Calculated properties

* PtAg3 (space group I4/mmm): HSE06 hybrid DFT energy of formation -0.01 eV/atom
* Zn2HgS3 (zinc mercury sulfide) (space group P1): PET-OMat-S (machine-learned potential) energy of formation -0.42 eV/atom
* CaPb2Te3 (calcium lead telluride) (space group C2/m): DFT (PBEsol) energy of formation -0.78 eV/atom
* ordered NbPtSe2.5Te1.5 (space group Pm): PET-OMat-S (machine-learned potential) (remark: doubtful: it includes the strain energy of another functional's geometry) energy of formation -0.47 eV/atom